Computed values

1. FeCoGeSi [P21]: PBEsol (remark: doubtful: it includes the strain energy of another functional's geometry) E_f -0.31 eV atom⁻¹
2. Sr2CaHf3O9 [P4/mmm]: r2SCAN E_f -3.57 eV atom⁻¹
3. Li2MnV3O8 [R3m]: LAK (remark: doubtful: it includes the strain energy of another functional's geometry) E_f -2.58 eV atom⁻¹
4. Y2ScGaN4 [Cm]: PET-OMAD-S+D3(BJ) (machine-learned potential) E_f -1.53 eV atom⁻¹
5. WSiC2 [Pm]: LDA E_f 0.30 eV atom⁻¹
6. VMnFe4 [P63mc]: SevenNet-0 (machine-learned potential) E_f -0.05 eV atom⁻¹
7. MoW2S9 [Cmmm]: PBEsol E_f -0.08 eV atom⁻¹
8. Pb2PdO3 [Immm]: MACE-MPA-0 (machine-learned potential) E_f -0.91 eV atom⁻¹
9. RuNiGe2 [P4/mmm]: SevenNet-l3i5 (machine-learned potential) E_f -0.15 eV atom⁻¹
10. InGa2N3 [P3m1]: LDA E_f -0.54 eV atom⁻¹
11. InAlN2 [R-3m]: PBEsol E_f -0.49 eV atom⁻¹
12. Zr2Fe3Ge [P63/mmc], spins ferromagnetic: PBE E_f -0.46 eV atom⁻¹
13. NiPtAgAl [P4mm]: vdW-DF-C09 (remark: doubtful: it includes the strain energy of another functional's geometry) E_f -0.22 eV atom⁻¹
14. SrCaHfNbO6 [I-4]: PBE (remark: doubtful: it includes the strain energy of another functional's geometry) E_f -3.05 eV atom⁻¹
15. Zr4Ni4GeSi3 [Pm]: WC (remark: doubtful: it includes the strain energy of another functional's geometry) E_f -0.94 eV atom⁻¹
16. LaSbN2Br2 [Pmm2]: LDA (remark: doubtful: it includes the strain energy of another functional's geometry) E_f -0.76 eV atom⁻¹
17. MnFe3 [P2/m]: rSCAN (remark: doubtful) E_f 0.10 eV atom⁻¹
18. NaAgCl2 [R-3m]: PBE+D3(BJ) E_f -1.24 eV atom⁻¹
19. ScNbGa2 [P4/mmm]: rSCAN (remark: doubtful: it includes the strain energy of another functional's geometry) E_f -0.46 eV atom⁻¹
20. aluminum niobate [P-4m2]: optB86b-vdW (remark: doubtful: it includes the strain energy of another functional's geometry) E_f -2.79 eV atom⁻¹
21. TlGaF4 [I-4m2]: revPBE E_f -2.21 eV atom⁻¹
22. ScInO3 [R32]: vdW-DF-cx (remark: doubtful: it includes the strain energy of another functional's geometry) E_f -2.71 eV atom⁻¹
23. SnSi5Ge6 [P3m1]: LDA (remark: doubtful: it includes the strain energy of another functional's geometry) E_f 0.06 eV atom⁻¹
24. GeSnS4 [I-4]: LDA (remark: doubtful: it relaxed to a cell whose proportions differ from the given one's by over 8%) E_f -0.40 eV atom⁻¹